{"compound": "Mn₃V₆Ti₂Zr", "space_group": "Immm, No. 71", "method": "MACE-MPA-0 (machine-learned potential)", "bulk elastic modulus [GPa]": 168}
{"compound": "Sn₂Zn₂AgCu₃S₈", "space_group": "P1, No. 1", "method": "PBEsol", "bulk elastic modulus [GPa]": 73}
{"compound": "HfTiTe4", "space_group": "P2/m", "method": "rVV10", "bulk elastic modulus [GPa]": 32}
{"compound": "Ca4Pd4As3P", "space_group": "Fmm2", "method": "PET-OMat-S (machine-learned potential)", "bulk elastic modulus [GPa]": 62}
{"compound": "Hg5S2Se2Te", "space_group": "I-4m2", "method": "Stillinger-Weber (force field)", "bulk elastic modulus [GPa]": 54}
{"compound": "BiAgSr₂", "space_group": "Fm-3m, No. 225", "method": "MACE-MPA-0 (machine-learned potential)", "bulk elastic modulus [GPa]": 24}
{"compound": "Cu₃Co₃Ta₂", "space_group": "Cm, No. 8", "method": "PET-OMat-S (machine-learned potential)", "bulk elastic modulus [GPa]": 197}
{"compound": "Co₂EuSi₂", "space_group": "I4/mmm, No. 139", "method": "SevenNet-l3i5 (machine-learned potential)", "bulk elastic modulus [GPa]": 118}